When hydrogen interstitial (H_i) in a-InGaZnO$_{4}$ quenched at a rate of 270 K/ps (168-atom cell, configuration 7) is calculated with HSE06 (relaxed in HSE06) + transition-state theory with r2SCAN prefactors (remark: a learned potential made the glass; the activation energy is too high, to judge by measurements), the log10 of the defect diffusivity in cm²/s, charge +1, 100 °C is -18.0, the log10 of the defect diffusivity in cm²/s, charge +1, 200 °C is -14.3, the log10 of the defect diffusivity in cm²/s, charge +1, 300 °C is -11.9 and the log10 of the defect diffusivity in cm²/s, charge +1, 400 °C is -10.2.